Computed values

optB88-vdW run on HfZrTiIn (Pmmm) (remark: doubtful: it includes the strain energy of another functional's geometry) finished: energy of mixing from HfTi2In and HfZr2In in the P4/mmm structure = 9.925 meV/atom